Simulation summary

With PBEsol, we obtain for the Mn1 Zr4(1 0 0) surface [I4/m] (11.7 Å thick) a surface formation energy of 2.01 J/m2. With HISS, we obtain for the Ag1 Ba1 Si1(11-20) surface [P63/mmc] (10.9 Å thick) (remark: doubtful: it includes the strain energy of another functional's geometry) a surface formation energy of 0.76 J/m2. Calculations on the Ca1 Ga2 Ni2(1 0 0) surface [P4/nmm] (8.2 Å thick) with mBEEF (remark: doubtful: it includes the strain energy of another functional's geometry) yield a surface formation energy of 1.22 J/m2. Calculations on the ordered Mg0.75Zn0.25Au(1 1 0) surface [P4/mmm] (9.2 Å thick) with r²SCAN yield a surface formation energy of 0.88 J/m2.